{"formula": "amorphous HfO₂ with 6.7×10¹⁴ OH/cm²", "case": "reaction [C6H4N3]* + Hf(NMe2)4 → NMe2* + [C6H4N3]Hf(NMe2)3* (Hf(NMe2)4 = tetrakis(dimethylamido)hafnium) at a full inhibitor layer of benzotriazole (bound by benzotriazole + OH* → C6H4N3* + H2O; 4.2 per nm²), 1.19 nm² supercell, gas pressure 10 Pa", "xc": "transition-state theory on rev-vdW-DF2//r2SCAN+rVV10", "remark": "not checked against measurements; a product has no bond to the surface, and might desorb; from a constrained structure, not a true saddle; one patch of a glass that a learned potential made; with estimated vibrations", "log10 of the net rate per site in s⁻¹, ignoring competing reactions (150 °C)": -30.6, "log10 of the net rate per site in s⁻¹, ignoring competing reactions (250 °C)": -26.2, "log10 of the net rate per site in s⁻¹, ignoring competing reactions (350 °C)": -23.2}